crystal	system	theory	remark	0/-1 CTL with respect to the VBM of Ge [eV]	0/-2 CTL with respect to the VBM of Ge [eV]
germanium vacancy (V_Ge) in the vicinity of the Ge(001)-GeO2 interface	z = 0.1 Å into a-GeO2 (z = 0 at interface 2), bonding neighbors: 1 Ge, 3 O	HISS	one site in one model; one charge is only metastable; the defect moves or rebonds away from this site; includes a wider rearrangement of the stack; the same calculation in HSE06 missed its lab check	2.37	1.52